CsRbNa₂S₂ (space group P4mm), cadmium dopant on a sodium site, 1 in every 8 substituted | DFT-r2SCAN | calculated maximum gap around the Fermi energy 2.274 eV | calculated HOMO-LUMO energy gap ΔE_HL 0.000 eV
Rb₂AsP₂ (space group Fmmm) | DFT-r2SCAN | a-axis lattice constant 9.194 angstrom | b 9.815 angstrom | unit-cell parameter c 14.78 angstrom
Ca₂LaIn₉ (space group P4/mmm) | DFT-r2SCAN | a-axis lattice constant 4.721 angstrom | unit-cell parameter c 14.06 angstrom
TaNb2Fe8Al (space group P3m1) | r2SCAN+rVV10 | average DOS within approximately ±0.4 eV of the Fermi level 0.761 states/eV per atom | spin polarisation in the vicinity of the Fermi level 19.85 % | maximum atom-resolved spin moment 2.470 μB
NbSe₂ (space group P6₃/mmc) | MS2 | average DOS within approximately ±0.4 eV of the Fermi level 0.606 states/eV per atom
U₂Co₂Al (space group P4/mbm), (100) surface plane, t_film = 3.5 Å | PET-OMat-S (machine-learned potential) | surface formation energy 1.9 J m-2
CaCrF₆ (space group R3̄), neutral fluorine vacancy, 32-atom supercell | LC-ωPBE (remark: doubtful) | calculated maximum gap around the Fermi energy 6.890 eV
Co2As2O7 (space group P1) | DFT-PBEsol (remark: not the ground state) | a-axis lattice constant 4.833 angstrom | b 5.287 angstrom | unit-cell parameter c 5.302 angstrom
Ti₃Ta₂NbRu₆ (space group P4mm), neutral titanium vacancy (site 1 of 3), 24-atom supercell, referenced to the pure elements | DFT-r2SCAN | formation energy E_f 2.2 eV
MoNi5 (space group Cmmm), (100) surface, 5.3 Å film | DFT-HSE06 | calculated electronic band gap 0.0 eV
Ir₂Pd₃ (space group R3̄m), (101̄1) surface plane, t_film = 7.1 Å | DFT-HSE06 | average DOS within approximately ±0.2 eV of the Fermi level 0.807 states/eV per atom
SrGaSiH (space group P3m1), (112̄0) surface plane, t_film = 8.3 Å | DFT-HSE06 | calculated direct band gap 1.131 eV
CdFe₂O₄ (space group I4₁/amd), neutral fluorine interstitial defect, 28-atom supercell | PBEsol+SOC (remark: doubtful: the moment doesn't fit the electron count, so bands are partly filled on this k-mesh) | total spin magnetic moment of the cell 1.337 μB | maximum atom-resolved spin moment 3.748 μB | highest atom-resolved orbital moment m_L in absolute value 0.037 μB
Fe₈Co₂Si (space group C2/m) | DFT-PBEsol | average DOS within approximately ±0.4 eV of the Fermi level 0.865 states/eV per atom | spin polarisation in the vicinity of the Fermi level -6.32 % | maximum atom-resolved spin moment 2.488 μB
Co2Ni3 (space group R-3m), (10-11) surface, 8.4 Å film | DFT-PBEsol | surface formation energy 2.8 J m-2
Na₂In₂SiS₆ (space group Cc), iodine dopant on a sulfur site (site 1 of 6), 1 in every 24 substituted | MS1 | calculated maximum gap around the Fermi energy 2.054 eV | calculated HOMO-LUMO energy gap ΔE_HL 0.373 eV; vs experimental value: undoped Na2In2SiS6 (monoclinic, Cc): band gap 3.27 eV